am-InGaZnO4 with a surface OH concentration of 6.9 per nm², Co atom (in a molecule with no bond to the surface; bonded to 7 C) of intact adsorbed CoCp(CO)2, areal coverage of 0.86 per square nanometer; r²SCAN+rVV10 (remark: one small patch, and a learned potential made the glass; the surface is metastable, as it has a lower form); minimum bond distance r_min(Co–C): 1.71 Å; maximum Co–C bond length: 2.10 Å; z coordinate relative to the highest non-hydrogen atom of the slab without adsorbate: 1.6 Å
gas-phase abstraction Ru(CH3)Cp(CO)2 + NH2 → Ru(CH2)Cp(CO)2 + NH3; transition-state theory with Eckart tunneling on r²SCAN-D4//ωB97X-D3(BJ) (remark: not checked against measurements); log10(k_∞/cm³ molecule⁻¹ s⁻¹) at 100 °C: -13.1; log10(k_∞/cm³ molecule⁻¹ s⁻¹) at 200 °C: -13.1; log10(k_∞/cm³ molecule⁻¹ s⁻¹) at 300 °C: -13.1; log10(k_∞/cm³ molecule⁻¹ s⁻¹) at 400 °C: -13.1
metathesis reaction GaH(C2H5)2 + SiH4 → GaH2(C2H5) + SiH3CH2CH3 in the gas phase; PW6B95-D3(BJ)//ωB97X-D3(BJ) (remark: not checked against measurements); activation enthalpy at 298 K relative to the separated reactants on the singlet surface: 98.6 kJ mol⁻¹
amorphous gallium-zinc oxide (1:5 Ga:Zn), Zn atom (bonded to 5 O; 3.78 Å from the defect) at an O vacancy holding two H (charge 0; as two H on metals; the missing O was bonded to 4 Zn; nearest metals Zn at 2.0 Å, Zn at 2.1 Å, Zn at 2.4 Å, Zn at 2.8 Å and Zn at 2.9 Å); LAK on r²SCAN geometries (remark: such values missed their lab check; a learned potential made the glass; includes a lasting rearrangement of the glass); zinc-67 quadrupolar coupling C_Q: 26.3 MHz
fcc Cu Σ7 (321)[-111] symmetrical tilt boundary containing Ta, one impurity atom per 0.96 nm²; r²SCAN (remark: only its sign was checked against measurements); Rice-Wang change in work of separation per solute atom, solute at its most stable site on either fracture surface (negative if embrittling): 0.29 eV; segregation-induced change in ideal work of fracture per unit area, solute at its most stable site on either fracture surface: 0.05 J m-2
the reaction Al(N(CH3)2)2(EtCp)* → Al(N(CH3)2)(EtCp)* + N(CH3)2* on Al-terminated Ni2Al3(10-11); r²SCAN+rVV10//rev-vdW-DF2 (remark: this method puts whole depositions too far uphill; an adsorbate's ring lies on the surface, and has nearly left its metal); reaction energy with each species adsorbed separately: -0.22 eV
2nd TS for Sn-O cleavage with HF2⁻(aq) as the etching species and the Sn(OH)3-OSn(OH)3 cluster standing in for SnO2, 2 further explicit waters, etchant at 1 mol/L, a path on which the metal first binds the new group; at this point: Sn-F forms; ωB97M-V/SMD//B3LYP-D4; Sn-O Wiberg bond order (bond to the leaving group): 0.40; IAO partial charge of the central Sn: 2.01 e; intrinsic atomic orbital (IAO) charge of the departing oxygen: -0.86 e; WBI(Sn–F, forming): 0.06
Al(CH3)2Cl* + RuCl4* → Al(CH3)2Cl2* + RuCl3* step on the (110) surface of RuAl with mixed Al/Ru termination; harmonic transition-state theory on RPBE//rev-vdW-DF2 (remark: close to its periodic image, so may depend on the cell's size; only an estimate, as no saddle converged; further bonds break past the saddle); log₁₀(k_1/s⁻¹), forward step, per site with θ = 1 for each adsorbed reactant, T = 200 °C: -7.3; log₁₀(k_1/s⁻¹), forward step, per site with θ = 1 for each adsorbed reactant, T = 300 °C: -3.8; log₁₀(k_1/s⁻¹), forward step, per site with θ = 1 for each adsorbed reactant, T = 400 °C: -1.3